First-principles data

Crystal & Symmetry & System & Functional & Remark & Total magnetic moment per atom [Bohr magnetons per atom] & experiment \\
\hline
Fe2Mn3LiO8 & R3m & at 6 GPa & revTPSS & - & 0.86 & - \\
Ga2Co3InO9 & Cmcm & - & PBE+U & - & 0.00 & - \\
Co3Ti & I4/mmm & - & DFT-LDA & - & 0.68 & - \\
RuCoPdNi & Pmmm & +3% biaxial strain in the (001) plane & DFT (PBE) & - & 1.11 & - \\
LaCeBr6 & P-6 & - & HSE06 hybrid DFT & - & 0.12 & - \\
Mn5Ba2Ge3O18 & P-6 & - & r2SCAN meta-GGA & - & 0.54 & - \\
Ag4MnNi3O8 & R-3m & - & r2SCAN meta-GGA & - & 0.44 & - \\
MnCd4S5 & R3m & - & WC & - & 0.50 & - \\
Co4Nb3Ti & P4/mmm & (001) plane strained biaxially by +1% & PW91 & - & 0.76 & - \\
TaNb2VO8 & P2/m & (100) plane strained biaxially by -1.5% & DFT (PBE) & doubtful & 0.20 & - \\
SnCuO3 & R-3 & in the MnSnO3 lattice & DFT (PBEsol) & - & 0.00 & - \\
Fe2LaBaO6 & Fm-3m & - & r2SCAN meta-GGA & - & 0.81 & - \\
Ni2LiNaO4 & P2/m & - & DFT (PBE) & - & 0.25 & - \\
Hf6Co7Ga16 & Fm-3m & - & DFT (PBE) & - & 0.00 & - \\
FeInO3 & P63/mmc & - & DFT-LDA & - & 0.50 & - \\
CuCo & P-6m2 & uniaxial strain ε = -1% along [11-20] & DFT-LDA & - & 0.78 & - \\
GdCo4Al & P6/mmm & - & PBE+U & - & 0.49 & GdCo4Al (phase not stated): saturation moment per atom 0.36 μB (4.2 K) \\
Ni3Pt2Co3 & P4mm & - & DFT (PBEsol) & - & 1.00 & - \\
NdSH & P4/nmm & - & HSE06 hybrid DFT & - & 1.00 & - \\
Ba4AlFeNb2O12 & Amm2 & +3% uniaxial strain along [010] & vdW-DF-cx & - & 0.25 & - \\
YVZr2 & P3m1 & - & DFT (PBE) & - & 0.40 & - \\
CoRh & P-6m2 & +2% biaxial strain parallel to (0001), zero out-of-plane strain & DFT (PBEsol) & - & 1.28 & - \\
CdMn4O8 & C2/m & - & revPBE & - & 0.12 & - \\
V3Mn3Pb2 & Pm & - & DFT (PBEsol) & - & 0.50 & - \\